First-principles data

CoNiB (Fmmm) by r2SCAN → compression modulus 264 GPa
Sr$_2$La$_2$O$_5$ (Cmce, no. 64) by HSE06 → enthalpy of formation -3.10 eV per atom
LaO$_2$ (C2/m, no. 12) by r2SCAN → crystal density 5.83 g/cm³, E$_{compound}$ − E$_{competing}$ phases 90 meV/atom, crystal binding energy relative to isolated atoms 6.25 eV per atom
LaZn$_3$BiSb$_2$ (R3m, no. 160) by a learned potential, on a structure that the potential relaxed and DFT didn't → equilibrium volume V$_0$ from ML force field relaxation only (no DFT relaxation) 27.15 A^3/atom, ΔE$_f$ with both energy and relaxation from an ML potential instead of DFT -0.394 eV per atom, machine-learned force field energy above the hull of competing phases (MLFF-optimised geometry, not optimised by DFT) 73 meV/atom
Na$_2$MgMn$_2$P$_2$F$_2$ (P$\bar{3}$m1, no. 164), (01$\bar{1}$2) surface plane by r2SCAN (remark: perhaps lowered by a distortion) → surface formation energy 0.68 J/m2
MgHgSi$_2$P$_4$ (I$\bar{4}$, no. 82) by HSE06 → computed direct band gap 2.22 eV
tantalum arsenide (TaAs) (P6$_3$/mmc, no. 194) by r2SCAN → mean atomic volume 17.3 A^3/atom
BaGa5Si3 (Cm) by r2SCAN → crystal density 4.97 g/cm³, E$_{compound}$ − E$_{competing}$ phases 77 meV/atom, crystal binding energy relative to isolated atoms 3.57 eV per atom, DOS(E$_F$) 0.20 per eV per atom